β-Ga2O3 (C2/m) with As on 1.67% of the Ga sites (6.3×10²⁰ cm⁻³), periodic array of neutral dopants, site beside 6 O, at the undoped r2SCAN lattice, site symmetry m, no spin-orbit coupling
functional: TASK on r2SCAN geometries
remark: not checked against measurements; another form is close in energy, and other methods may prefer it
doping shift ΔEv of the lowest-energy component of the split VB edge: -0.127 eV
spectral weight of the lowest sublevel of the split valence band edge: 11 %
doping-induced shift of the second-lowest VBM-derived level: -0.002 eV
spectral weight of the second-lowest VBM-derived level: 86 %